{"formula": "β-Si₃N₄(0001) with 6.0 × 10¹⁴ OH/cm² and 6.0 × 10¹⁴ NH/cm²", "case": "etch step (*N)2(*NH)Si(OH) + HF(g) + NH3(g) → (*N)2(*NH)SiF + H2O(g) + NH3(g) (HF replacing OH, with NH3 as the proton's relay), 1.50 nm² supercell", "xc": "r²SCAN+rVV10", "remark": "the saddle covers only a later part of the step; the surface is metastable, as it has a lower form", "ZPE correction to ETS (referenced to the separated reactants) [eV]": 0.17}
{"formula": "La₂Si₂O₇ with an amorphous structure", "case": "reaction La-O + NH3 → La-NH2 + H-O of one molecule with one La-O bond, for cleavage of one typical La–O bond of length 2.64 Å, La center bound to 8 O, departing O bound to 1 Si and 3 La, angles at O of 94°, 98° and 113° to the bond", "xc": "r²SCAN+rVV10", "remark": "a learned potential made the glass; other bonds change too; the attacked bond doesn't fully break; a higher saddle may lie on the way", "ZPE correction to the TS energy (relative to the gas-phase molecule and the empty glass) [eV]": 0.07}